First-principles data

Crystal; Symmetry; Theory; Bulk modulus [GPa]
In3P2As; Pmn21; PET-OMAD-S (machine-learned potential); 61
MgAlIn2; #119; GGA-PBEsol; 50